1. HfO$_{2}$/N-incorporated SiO$_{2}$ on (001) silicon, Hf atom (bonded to 7 O at 2.04 to 2.25 Å; 4.9 Å into the amorphous HfO2 from the SiO2/HfO2 interface nearest the channel's lower face) in a stack: PBEsol ΔSCF on HSE06 geometries (remark: atoms' shifts narrowly missed their lab check; one small model of the interface; a final state kept from drawing electrons into an empty level; the frozen core made Hf's shifts 21% too large in test molecules) Hf 4f chemical shift from the average binding energy in the bulk-like region of the amorphous HfO$_{2}$ 0.14 eV, Hf 4f binding-energy shift in the initial-state approximation, referenced to the mean line inside the amorphous HfO$_{2}$ layer 0.17 eV, Hf 4f final-state shift vs. the mean BE inside the a-HfO$_{2}$ layer -0.03 eV
2. bixbyite indium sesquioxide, Au$_\text{In}$ defect, on the In site with 6 O neighbours at a mean 2.18 Å, net spin 1 μB at charge +1 and 0 μB at charge 0, in a metastable form at charge 0: r2SCAN meta-GGA (remark: one charge is never the lowest (negative U); such values missed their lab check) E(q = +1, R$_{eq}$ of q = 0) − E(q = +1, R$_{eq}$ of q = +1) 0.95 eV, Huang–Rhys factor for lattice relaxation after the charge-state change 0 → +1, evaluated in charge state +1 25, effective harmonic phonon energy of the q = +1 potential energy curve in the +1/0 configuration coordinate diagram 33 meV, E(q = 0, R$_{eq}$ of q = +1) − E(q = 0, R$_{eq}$ of q = 0) 0.99 eV, Huang–Rhys factor for lattice relaxation after the charge-state change +1 → 0, evaluated in charge state 0 32, effective harmonic phonon energy of the q = 0 potential energy curve in the +1/0 configuration coordinate diagram 27 meV
3. wurtzite AlN with Ca on 16.7% of the cation sites and Ti on 16.7% of the cation sites, (0001) film at -1% biaxial strain, one quasi-random Al32Ca8Ti8N48 cell, lowest unconstrained path found for polarization reversal in 48 formula units: r2SCAN+rVV10 (remark: not checked against measurements) ferroelectric switching barrier 58.3 meV per formula unit
4. 2H-molybdenum(IV) sulfide (P6$_{3}$/mmc, #194), V$_\text{S}$ defect, net spin 0 μB at charge 0 and 1 μB at charge -1: HSE06 hybrid DFT (remark: may be a broken-symmetry spin state) E(0/-1) - E$_{VBM}$ 0.74 eV, E$_{CBM}$ - E(0/-1) 0.60 eV
5. amorphous In-Ga-Zn oxide (In:Ga:Zn = 1:3:2), O atom (neighbours Ga at 1.82 Å (which has 3 O), Ga at 1.89 Å (4 O), Zn at 2.00 Å (3 O); 2.74 Å from the defect) with the most spin in its sphere at an O vacancy with one H 4.2 Å away (charge 0; as H on metal; the missing O was bonded to 2 In and 1 Ga; the metals nearest to the vacant site are Ga at 1.9 Å, Zn at 1.9 Å, Zn at 2.3 Å, In at 3.1 Å and Ga at 3.8 Å): LAK on r2SCAN geometries (remark: not checked against measurements; a learned potential made the glass; this form is never the stable one in HSE06) one-third of the trace of the ¹⁷O hyperfine tensor -72.0 MHz, smallest-magnitude principal component of the oxygen-17 hyperfine interaction -53.0 MHz, ¹⁷O hyperfine coupling A$_{yy}$ (intermediate-magnitude principal value) -53.0 MHz, largest-magnitude principal component of the oxygen-17 hyperfine interaction -110 MHz
6. cubic Al1 Os1 (Pm-3m, #221), unsupported nanowire of diameter 0.45 nm with its axis along [111], made, 6 atoms per repeat, as Al3Os3: RPBE on rescaled r2SCAN geometries N(E$_{F}$) 0.736 states/(eV atom)
7. amorphous In-Ga-Zn oxide (In:Ga:Zn = 1:4:1), Ga atom (bonded to 5 O; 3.28 Å from the defect) at an O vacancy holding one H (charge -1; as H on metal; the missing O was bonded to 1 In and 3 Ga; nearest metals Ga at 1.8 Å, Ga at 2.0 Å, In at 2.5 Å, Ga at 2.5 Å and Ga at 3.1 Å): r2SCAN meta-GGA (remark: such values missed their lab check; a learned potential made the glass; metals trap two of the electrons, and in HSE06 such forms are almost never as stable as charge +1) ⁷¹Ga quadrupole coupling C_Q (eQV_zz/h) 12.4 MHz, quadrupole asymmetry parameter η 0.50
8. reactant complex of the gas-phase oxidative addition Ir(acetylacetonate)(CO) + PH$_{3}$ → IrH(acetylacetonate)(PH$_{2}$)(CO), singlet; acac: acetylacetonate: PBE0-D3(BJ)//ωB97X-D3(BJ) (remark: not checked against measurements) H$_{rel}$ (298 K, separated reactants as zero) -255.7 kJ/mol
9. an extra Ni atom in amorphous Al2SiO5, charge +1, Fermi level at mid-gap, mean over cells' lowest sites: HSE06 on r2SCAN geometries (remark: not checked against measurements; a learned potential made the glass) E$_{sol}$ vs. isolated Ni atom -2.90 eV
10. surface reaction Mo(NH$_{2}$)(CO)$_{4}$(ads) → Mo(NH$_{2}$)(CO)$_{3}$(ads) + CO(ads) on Mo/N-terminated β-Mo$_{2}$N(001): r2SCAN+rVV10//rev-vdW-DF2 (remark: the same calculation in rev-vdW-DF2 missed its lab check; a ligand is bound by another atom than usual; the barrier may be far too high, as the path may not begin at the reactant's lowest pose) transition-state energy relative to the adsorbed reactant 0.54 eV
11. Si(111):H (one H per top-layer Si), reaction Si-H* + Zr(NMe2)4 → Si-Zr(NMe2)3* + HNMe2 (ligand exchange on a hydrogen-ended surface), 1.15 nm² cell: rev-vdW-DF2//r2SCAN+rVV10 (remark: not checked against measurements) reactant adsorption energy (negative if bound) -0.65 eV, ΔE$_{rxn}$ (separated reactants → separated products) -0.27 eV, reaction energy ΔE$_{r}$ before product desorption, referenced to the separated reactants -0.57 eV, energy of desorption of the volatile reaction product 0.30 eV
12. clean β-Ga$_{2}$O$_{3}$(010) surface, surface Ga atom (bonded to 3 O, and to Cl of the adsorbate; 0.1 Å below the adsorbate-free surface's top heavy atom; Ga-O 1.81 to 1.87 Å, Ga-adsorbate Cl 2.31 Å) beside reacted SiMe3Cl (split into C3H9Si (on O) and Cl (on Ga)), coverage 0.73 per nm²: r2SCAN ΔSCF on r2SCAN+rVV10 geometries (remark: its lab check passed, but had no case like this; the surface is metastable, as it has a lower form; other products may be lower) gallium 2p3/2 core-electron binding energy shift (ΔCEBE) from the same level in the substrate 0.89 eV, initial-state contribution to the Ga 2p3/2 core-level shift relative to the substrate peak 0.96 eV, final-state contribution to the Ga 2p3/2 core-level shift relative to the substrate peak -0.07 eV